Calculated properties

formula	system	theory	remark	¹⁷O quadrupole coupling C_Q (eQV_zz/h) [MHz]	η$_{Q}$
a-InGaZnO$_{4}$ model prepared by cooling at 3 K/ps	O atom (bonded to 1 In, 1 Ga and 1 Zn at 1.80 to 2.06 Å), defect-free, melt-quenched sample 5	DFT (r2SCAN)	such values missed their lab check; a learned potential made the glass	4.53	0.65